Computed values

Within r2SCAN+rVV10, LiVF3 (R32) is found to have a rise of pressure for each kelvin at fixed volume and 300 K by r2SCAN of 4.37 MPa/K.

Within r2SCAN+rVV10, monoclinic BaS$_{2}$ (C2/c, monoclinic) is found to have a rise of pressure for each kelvin at fixed volume and 300 K by r2SCAN of 1.54 MPa/K.

ε-FeO(OH) was studied in r2SCAN+rVV10, where its rise of pressure for each kelvin at fixed volume and 300 K by r2SCAN equals 3.97 MPa/K.